compound; space group; theory; density of states within about 0.2 eV of the Fermi level [states/eV per atom]
Ba3Ge2Si2; Immm; mBEEF; 0.435